We ran r²SCAN+rVV10 on the reaction OH* + phenol → OPh* + H2O (surface group's replacement) on hydroxylated wurtzite ZnO(0001), with 5.6 bridging OH per nm² (1.08 nm² cell) (remark: the polar slab has an unscreened field; the product isn't quite the equation's) and found that its zero-point correction to ΔE_rxn, from the separated reactants to the separated products is -0.05 eV.
We ran HSE06 on Be on Ga's site next to Si on In's site in CuAu-I ordered InGaAs2 (space group P-4m2) (an ordered alloy, in its lowest form at each charge) (remark: not checked against measurements) and found that its lowest eigenvalue of the elastic dipole tensor in charge state 0 (positive for lattice expansion) is -12.6 eV, its intermediate eigenvalue of the elastic dipole tensor in charge state 0 (positive for lattice expansion) is -11.3 eV and its maximum eigenvalue of the elastic dipole tensor Pij for q = 0 (positive = expansive) is -11.1 eV.